compound	symmetry	case	functional	remark	result	measured
BaAg2InSn	Imm2	(100) surface, 9.4 Å film	SG4	-	N(E) within ~0.2 eV of EF 0.366 states/eV per atom	-
AlGaInP3(110)	Cmc21	11.6 Å slab	HSE06	-	IP 5.87 eV	-
corundum-type In2O3	-	substitutional arsenic impurity at the oxygen site, substituted fraction x = 1/24	PBEsol	-	calculated largest energy gap near the Fermi level 0.578 eV; calculated E_LUMO − E_HOMO 0.000 eV	undoped In2O3 (corundum type, R-3c): band gap 3.0 eV (approximate)
Pt9SnZr2	P4/mmm	neutral vacancy on the platinum sublattice (site 2 of 4), calculated in a cell of 24 atoms	r2SCAN	-	avg. 1NN radial relaxation around the defect (+ outward, − inward) -0.028 Å; max. displacement of host atoms 0.064 Å	-
Ag6Au3In2(001)	C2/m	10.1 Å slab	HSE12s	-	calculated energy gap 0.00 eV	-
MgAg2GeS4	I-4	Se substituting for S, 1 in 16	HSEsol	-	calculated largest energy gap near the Fermi level 2.325 eV; calculated E_LUMO − E_HOMO 2.325 eV	-
D03 Fe3Ga	Fm-3m	substitutional tin impurity at the gallium site, dopant: Sn, 12.5%	MS1	-	N(E) within ~0.4 eV of EF 0.722 states/eV per atom; spin polarization ratio near the Fermi energy -41.23 %; total spin moment ms of the cell 57.1 μB; largest local magnetic moment (spin contribution) 2.529 μB	-
CsRhSe2(11-20)	P-3m1	5.8 Å slab	vdW-DF2	-	surface energy γ 0.43 J m-2	-
HfTa4Nb2C7	C2/m	neutral C vacancy (next to 2 Nb and 4 Ta), 28-atom cell	r2SCAN	-	N(E) within ~0.4 eV of EF 0.322 states/eV per atom	-
N2ScY	Cmmm	-	r2SCAN	-	calculated largest energy gap near the Fermi level 0.440 eV; calculated E_LUMO − E_HOMO 0.440 eV	-
Ag2Br6CsRb	I-4m2	-	BEEF-vdW	-	N(E) within ~0.4 eV of EF 0.301 states/eV per atom; ΔH_mix relative to RbAgBr3 (I4/m) and CsAgBr3 (I4/m) 2.093 meV per atom	-
Zr3Ru2NiGa3	P-62m	(10-10) surface, 18.4 Å film	PBEsol	-	work function 4.03 eV	-
ordered Ba0.75Sr0.25	Cmcm	neutral vacancy on the strontium sublattice, calculated in a cell of 32 atoms	r2SCAN	-	N(E) within ~0.4 eV of EF 1.498 states/eV per atom	-
Hf6Sb2V	P31m	-	r2SCAN+rVV10	-	N(E) within ~0.4 eV of EF 0.719 states/eV per atom	-
Mn4FePt3	Pmmm	-	PBEsol	-	net spin moment 2.08 μB per atom	-
RuZn6	Fm-3m	Cu substituting for Zn, 1 in 24	HSE06	-	N(E) within ~0.4 eV of EF 0.282 states/eV per atom	-
B2Cr5P	Fmmm	substitutional molybdenum impurity at the chromium site (9-fold site), substituted fraction x = 1/20	LDA	-	N(E) within ~0.4 eV of EF 1.006 states/eV per atom	-
AsGa2In2Sb3	Pm	substitutional tellurium impurity at the antimony site (site 3 of 3), substituted fraction x = 1/12	HSE06	doubtful	total spin moment ms of the cell 0.000 μB; largest local magnetic moment (spin contribution) 0.000 μB	-
BaCu2GeS4	P3121	neutral S vacancy (site 2 of 2), 24-atom cell, from the pure elements	r2SCAN	-	E_f 2.09 eV	-
Mg2TiAu3	P4/mmm	-	TM	-	net spin moment 0.15 μB per atom	-
La2Zn3GaGe4	C222	Sr substituting for La, 1 in 6	GAM	-	N(E) within ~0.4 eV of EF 0.421 states/eV per atom	-
C3Hf4S	R-3m	-	r2SCAN-L	-	N(E) within ~0.4 eV of EF 0.324 states/eV per atom	-
MnMo2Ti	F-43m	neutral titanium on the manganese site, calculated in a cell of 32 atoms	LDA	-	N(E) within ~0.4 eV of EF 0.765 states/eV per atom	-
K2PbSeTe	P-1	Ge substituting for Pb, 1 in 6	HSE06	-	calculated largest energy gap near the Fermi level 1.533 eV; calculated E_LUMO − E_HOMO 1.533 eV	-
ordered Hg0.25Zn0.75S	R3m	-	r2SCAN	-	a-axis lattice constant 3.882 Å; c 77.34 Å	-
Cd2MgSSe2(010)	Immm	11.0 Å slab	HSEsol	-	E_vac − E_CBM 4.35 eV	-
PtPdNi2Si2Ge2	Pm	-	PBEsol	-	E_form -0.52 eV per atom	-
CrRu3(0001)	P63/mmc	8.4 Å slab	LDA	doubtful: it includes the strain energy of another functional's geometry	surface energy γ 2.94 J m-2	-
Sc3InCr2O12	Amm2	-	GW (G0W0 from r2SCAN)	-	photon energy at which the absorption coefficient reaches 10 μm⁻¹ 4.291 eV; reflectance at 589 nm 15.01 %; index of refraction at 589 nm 2.265; 589 nm extinction coefficient 0.000; index of refraction at 193 nm 1.975; 193 nm extinction coefficient 1.247	-
Pd2Si(111)	Fm-3m	13.1 Å slab	HISS	-	N(E) within ~0.2 eV of EF 0.372 states/eV per atom	-
MgNiO3	Pnma	-	r2SCAN-L	doubtful: it includes the strain energy of another functional's geometry	E_form -1.65 eV per atom	-
Sc2IrCoGa4	Amm2	(010) surface, 8.1 Å film	r2SCAN	-	N(E) within ~0.2 eV of EF 0.656 states/eV per atom	-